compound & symmetry & theory & lowest optical phonon frequency at Γ (imaginary shown as negative) [cm-1] \\
\hline
BaGe2O5 & C2/c & HSE06 & 16.33 \\